Simulation summary

DFT (r2SCAN) run on Ca2PbZrO6 in R3, #146 finished: electron effective mass = 0.76 electron masses
DFT (r2SCAN) run on Pd2Au5Zn5 in C2/m, #12 finished: nearest neighbours (Pd–Zn) = 2.52 Å, nearest neighbours (Au–Zn) = 2.63 Å
DFT (r2SCAN) run on K2RaIrO4 in I-4m2 finished: Neel temperature = 6.6 K, mean field temperature = 15 K, Curie Weiss temperature = -45 K, magnon bandwidth = 5.0 meV, fastest magnon speed = 2.7 km/s
DFT (r2SCAN) run on TaMoGa in I4mm, #107 finished: volume = 16.2 Å³ per atom
r2SCAN+U run on double perovskite Ba2MnReO6 finished: interband ε2 (3 eV) = 0.34, interband ε2 (5 eV) = 1.7
DFT (r2SCAN) run on Y4RuRh2 in I4/mmm finished: permittivity at 633 nm (ε1) = -1.5, permittivity at 633 nm (ε2) = 12
hybrid DFT (HSE06) run on NbOF3 in Aem2, #39 finished: calculated band gap = 4.37 eV
DFT (r2SCAN) run on BaCuO2 in P63/mmc, #194 finished: nearest neighbours (Cu–O) = 1.72 Å, nearest neighbours (Ba–O) = 2.69 Å
DFT (r2SCAN) run on Ho5Mg24 in I-43m, #217 finished: interband ε2 (0.5 eV) = 133, interband ε2 (0.75 eV) = 81, interband ε2 (1 eV) = 42, interband ε2 (1.25 eV) = 34, interband ε2 (1.5 eV) = 28, interband ε2 (2 eV) = 16
DFT (r2SCAN) run on Ba3ZrTa4O15 in P4/mbm, #127 finished: formation energy = -3.33 eV per atom
DFT (r2SCAN) run on CaHfPd6 in P4/mmm finished: colour CIELAB (L*) = 80, colour CIELAB (a*) = -5, colour CIELAB (b*) = -1, colour CIELAB (C*) = 5
DFT (r2SCAN) run on La3Zn3Ge2SbO14 in P321 finished: electron density of states mass = 0.47 m_e, effective density of conduction states at 300 K = 8e+18 per cm³, distance to the next conduction band = 1.29 eV, hole mass = 5.7 m_e, hole density of states mass = 8.0 m_e, effective density of valence states at 300 K = 5.7e+20 per cm³